Calculated properties

In$_{3}$GaP$_{4}$ in Amm2, No. 38 | hybrid DFT (HSE06) (remark: doubtful: it includes the strain energy of another functional's geometry) | mixing enthalpy with respect to P42/mnm GaP and P42/mnm InP: 20.91 meV/atom
InGaP$_{2}$ in Cmmm, No. 65 | hybrid DFT (HSE06) (remark: doubtful: it includes the strain energy of another functional's geometry) | mixing enthalpy with respect to P42/mnm GaP and P42/mnm InP: 16.85 meV/atom